trigonal RuCoCu(10$\bar{1}$0) surface (space group #164), 6.7 Å thick layer
functional: HSE12
remark: doubtful: the run may have ended in a false, metastable or unconverged electronic or spin state
work function Φ: 4.28 eV

monoclinic Ag$_3$Al(100) surface (space group #12), 6.0 Å thick layer
functional: r2SCAN+SOC
density of electronic states g(E) within roughly 0.2 eV on either side of the Fermi level: 0.328 states/eV per atom

monoclinic Ba$_2$Zn$_2$PAsO (space group #8), substitutional Hg on the Zn site (site 2 of 2), on 1 of 8 sublattice sites
functional: HSE06 hybrid DFT
theoretical widest DOS gap near the Fermi level E$_F$: 1.459 eV
theoretical energy gap between occupied and unoccupied states: 1.459 eV

orthorhombic WCrO$_4$ (space group #65)
functional: r2SCAN meta-GGA
remark: not the ground state
cell parameter a: 6.459 Å
b lattice parameter: 6.711 Å
cell length c: 2.908 Å

cubic PuGe$_3$ (space group #221), substitutional Si on the Ge site, 16.7% Si-doped
functional: DFT (PBEsol)
remark: not the ground state
cell parameter a: 4.153 Å
mean distance between the dopant and its 12 nearest neighbours: 2.936 Å
relative change in volume per atom: -2.158 %

Na2CdGeO4 (space group I-4)
functional: DFT (PBEsol)
remark: without LO-TO splitting
highest Γ-point phonon frequency: 714 cm^-1

LaPtSbO6 (space group P312)
functional: MACE-MPA-0+D3(BJ) (machine-learned potential)
remark: without LO-TO splitting
highest Γ-point phonon frequency: 641 cm^-1

trigonal Ba$_4$Al$_3$InSn$_4$H$_4$ (space group #156)
functional: MACE-MPA-0 (machine-learned potential)
E$_{form}$: -0.50 eV/atom

trigonal Mg$_3$Zn$_3$Se$_4$Te$_2$ (space group #156), substitutional As on the Te site (site 1 of 2), on 1 of 6 sublattice sites
functional: r2SCAN meta-GGA
remark: doubtful: the moment doesn't fit the electron count, so bands are partly filled on this k-mesh
total magnetic moment per cell: 0.555 μ_B
maximum site-projected spin moment: 0.079 μ_B

L21 TiCo$_2$Al
functional: DFT (PBEsol)
cell parameter a: 5.758 Å
calculated density: 6.705 g/cc
mean NN distance: 2.493 Å
mean nearest-neighbour (NN) distance of titanium for a coordination number of 8: 2.493 Å
lab value: a = 5.847 Å (L2_1 (Heusler))

tetragonal Fe$_2$ZnAl(100) surface (space group #119), 5.4 Å thick layer
functional: r2SCAN+rVV10
work function Φ: 4.50 eV

trigonal HfTa$_5$C$_6$ (space group #164), substitutional Sc on the Hf site, on 1 of 4 sublattice sites
functional: r2SCAN+SOC
remark: doubtful: it includes the strain energy of another functional's geometry
ΔE$_{sub}$: 0.03 eV

tetragonal WPtAu (space group #129)
functional: r2SCAN+SOC
density of electronic states g(E) within roughly 0.2 eV on either side of the Fermi level: 0.447 states/eV per atom

trigonal Ta$_2$Mo$_2$S$_3$Se$_5$ (space group #156), neutral antisite Ta on the Mo sublattice (site 2 of 2), vs. pure elements, 36 atoms/cell
functional: PET-OMat-S (machine-learned potential)
remark: doubtful: it includes the strain energy of another functional's geometry
E$_{form}$: -0.31 eV

Hf2TiNbSi8 (space group Pm), Zr substituting for Hf (site 1 of 2), 1 in 4
functional: r2SCAN meta-GGA
ΔE$_{sub}$: -0.29 eV

tetragonal Mg$_5$Pd (space group #123)
functional: SevenNet-0 (machine-learned potential)
lowest ω$_{opt}$(Γ) (< 0 if imaginary): 69.73 cm^-1